First-principles data

At the r2SCAN+rVV10 level, one adsorbed S atom on an Au(111) substrate shows a shortest adatom–Au bond length at the global-minimum site of 2.38 angstrom, a h_ad at the global-minimum site (zero at the clean surface's outermost atom) of 1.53 angstrom, a q_Bader at the most stable adsorption site of -0.31 e, an absolute Hirshfeld spin moment of the adatom at its most stable site of 0.00 Bohr magnetons and a hcp-hollow energy minus fcc-hollow energy of 0.258 eV.